Simulation summary

Formula, Functional, ΔEv (film relative to the substrate) [eV], ΔEc (film relative to the substrate) [eV]
R-3c Al2O3(0001) on P-3m1 La2O2S(0001), r2SCAN+rVV10 with HSE06 band edges, -1.07, 3.05